First-principles data

| compound | space group | observed | method | formation energy [eV/atom] |
|---|---|---|---|---|
| CuCl₂ | Pnnm | CuCl2 (C2/m): formation enthalpy = -51.6 kcal/mol, or -0.746 eV/atom (298 K) | r2SCAN+rVV10 | -0.80 |
| NiRhP | P4/nmm | - | r2SCAN | -0.71 |
| NaPtAs | P63/m | - | r2SCAN | -0.56 |
| InLiSe₂ | R-3m | - | r2SCAN+rVV10 | -0.99 |